Computed values

formula, space group, case, theory, remark, substitution energy [eV]
Pb₂SnSTe₂, "P-3m1, No. 164", "P replacing S, 1/4 substitution", DFT-PBEsol, doubtful, 1.4